{"compound": "TaTi2O6", "space_group": "P-31m", "system": "(11-20) face, t_film = 9.9 Å", "method": "PBEsol", "N(E) within ~0.2 eV of E_F [states/eV per atom]": 0.355, "spin polarization near E_F [%]": 53.91, "largest on-site spin moment [μ_B]": 0.517}
{"compound": "Co3PtCu3", "space_group": "R3m", "system": "(11-20) face, t_film = 5.1 Å", "method": "r²SCAN", "N(E) within ~0.2 eV of E_F [states/eV per atom]": 0.563, "largest on-site spin moment [μ_B]": 2.143}
{"compound": "YSc2Cu", "system": "(110)-oriented film, thickness t ≈ 8 Å (ordered-cell indices), Li substitution at the outermost Sc sites", "method": "PBEsol", "N(E) within ~0.2 eV of E_F [states/eV per atom]": 1.172}
{"compound": "AuAgCuIn", "space_group": "P3m1", "system": "(11-20) face, t_film = 6.0 Å", "method": "r²SCAN+SOC", "remark": "doubtful", "N(E) within ~0.2 eV of E_F [states/eV per atom]": 0.340}